formula & space group & system & theory & remark & result \\
\hline
ordered Hf$_{0.5}$Zr$_{0.5}$O$_{2}$ & Pc, No. 7 & $\mathrm{La_{Hf}}$, polar orthorhombic phase, Hf and Zr in alternate (001) planes, charge +1, spin 1, about C1 symmetry, nucleus: O with 1 Hf at 2.01 Å, 1 Zr at 2.15 Å, 1 O at 2.31 Å and 1 La at 2.49 Å, 2.31 Å from the atom with the most spin & r²SCAN on HSE06 geometries & a lower, rearranged state exists; the defect's images may have set the spin's place; in a test radical the isotropic part was over 25% off the all-electron value & a$_{iso}$(¹⁷O) -28.6 MHz; ¹⁷O anisotropic hfi parameter (A∥ − a)/2 -27.6 MHz \\
gas-phase oxidative addition Ru(CH3)Cp(CO) + SiH2Cl2 → Ru(SiH2Cl)(CH3)CpCl(CO) & - & - & r²SCAN-D4//ωB97X-D3(BJ) & the same calculation in ωB97M-V missed its lab check on transition metals' reaction enthalpies; the bond is only partly broken in the product & ΔH of reaction at 298 K -103.0 kJ/mol \\